Computed values

Compound	Space group	Theory	Average volume per atom [A^3/atom]
Pt3AuBi8	R-3	PBEsol	25.9
tetragonal Ir3MoTi4	I4/mmm, No. 139	MS1	14.9